Simulation summary

Within PBE, Fe2Co2Ni (space group Imm2) is found to have a D(E) averaged from about 0.4 eV below to about 0.4 eV above E<sub>F</sub> of 1.073 states/eV per atom, a spin polarization ratio near the Fermi energy of -54.37 % and a maximum site-projected spin moment of 2.632 Bohr magnetons. Within TPSS, a hydrogen substitutional on carbon (H<sub>C</sub>) (next to 4 C) in SiC (space group Pmm2, orthorhombic) (under +2.4% of biaxial strain in the (010) plane, 1 in 16) is found to have a D(E) averaged from about 0.4 eV below to about 0.4 eV above E<sub>F</sub> of 0.211 states/eV per atom. A boron substitutional on carbon (B<sub>C</sub>) (site 2 of 2) in Pb<sub>3</sub>C<sub>2</sub>Ge (space group P3m1, trigonal) (12.5% B) was studied in TPSS, where its D(E) averaged from about 0.4 eV below to about 0.4 eV above E<sub>F</sub> equals 0.197 states/eV per atom. Within LDA, MoTaSSe<sub>3</sub> (space group P3m1, trigonal) (remark: doubtful) is found to have a D(E) averaged from about 0.4 eV below to about 0.4 eV above E<sub>F</sub> of 0.365 states/eV per atom. A zinc substitutional on aluminum (Zn<sub>Al</sub>) (next to 8 Al, 2 Nb and 2 Ta) in ordered Ta<sub>0.5</sub>Nb<sub>0.5</sub>Al<sub>3</sub> (space group C2/m, monoclinic) (1 in 18) was studied in SCAN, where its D(E) averaged from about 0.4 eV below to about 0.4 eV above E<sub>F</sub> equals 0.191 states/eV per atom. A phosphorus substitutional on selenium (P<sub>Se</sub>) (site 1 of 3) in MoTaSe<sub>3</sub>Te (space group P3m1, trigonal) (1 in 12) was studied in r2SCAN+rVV10, where its D(E) averaged from about 0.4 eV below to about 0.4 eV above E<sub>F</sub> equals 0.383 states/eV per atom. Al<sub>4</sub>NiTi (space group Amm2, orthorhombic) was studied in TPSS, where its D(E) averaged from about 0.4 eV below to about 0.4 eV above E<sub>F</sub> equals 0.492 states/eV per atom. Within r2SCAN, a germanium substitutional on silicon (Ge<sub>Si</sub>) (site 2 of 2) in ordered Nb<sub>0.5</sub>Ta<sub>0.5</sub>TiSi<sub>2</sub> (space group Pmmm, orthorhombic) (1 in 16) is found to have a D(E) averaged from about 0.4 eV below to about 0.4 eV above E<sub>F</sub> of 0.453 states/eV per atom. Within r2SCAN, the neutral magnesium vacancy (V<sub>Mg</sub>) in B2 TlMg (32-atom cell) is found to have a D(E) averaged from about 0.4 eV below to about 0.4 eV above E<sub>F</sub> of 0.362 states/eV per atom. VHfTe<sub>4</sub> (space group P2/m, monoclinic) was studied in vdW-DF-cx, where its D(E) averaged from about 0.4 eV below to about 0.4 eV above E<sub>F</sub> equals 0.579 states/eV per atom, its spin polarization ratio near the Fermi energy equals 57.51 % and its maximum site-projected spin moment equals 1.564 Bohr magnetons. Within r2SCAN+rVV10, Nb<sub>2</sub>ZrCN<sub>2</sub> (space group C2/m, monoclinic) is found to have a D(E) averaged from about 0.4 eV below to about 0.4 eV above E<sub>F</sub> of 0.345 states/eV per atom. PtBi2 (space group P31m) was studied in r2SCAN, where its D(E) averaged from about 0.4 eV below to about 0.4 eV above E<sub>F</sub> equals 0.383 states/eV per atom.